First-principles data

MgSnP2O8 [C2/m] (ε_biax = -0.5% in the (010) plane) was studied in DFT-r2SCAN (remark: doubtful), where its hole mass (harmonic mean over directions) equals 2.022 m_e. Sr2Bi2O2Se3 [C2/m] (-1.5% biaxial strain in the (001) plane) was studied in DFT-PBEsol, where its hole mass (harmonic mean over directions) equals 0.374 m_e, its energy relative to the unstrained cell equals 3.611 meV/atom and its mean in-plane stress, positive in tension equals -1.553 GPa. Within TASK, ZrTiO4 [P-421m] (+2% uniaxial strain along [001], other dimensions held) is found to have a hole mass (harmonic mean over directions) of 2.336 m_e. Within DFT-PBEsol, Hg2Mg4S2Te3Se [Cm] (remark: doubtful: the gap is so narrow that the bands may be inverted) is found to have a hole mass (harmonic mean over directions) of 0.130 m_e. Within DFT-r2SCAN, Mg2LuSbO6 [R3] is found to have a hole mass (harmonic mean over directions) of 2.831 m_e, a shear modulus (Hill average) of 91.95 GPa, a Young's modulus (Hill average) of 232.2 GPa, an elastic constant C11 of 295.4 GPa and an elastic constant C12 of 116.3 GPa. Ca2TeF2 [P-3m1] (ε_biax = -1% in the (11-20) plane) was studied in DFT-PBEsol (remark: doubtful), where its hole mass (harmonic mean over directions) equals 0.580 m_e. Within TASK, chalcopyrite-type zinc silicon phosphide is found to have a hole mass (harmonic mean over directions) of 0.310 m_e. When ZnSiP2 (I-42d) is measured, the hole mass is 0.4 m_e. Within DFT-PBEsol, Rb2PbSb2 [Ibam] (remark: doubtful: the gap is so narrow that the bands may be inverted) is found to have a hole mass (harmonic mean over directions) of 0.783 m_e.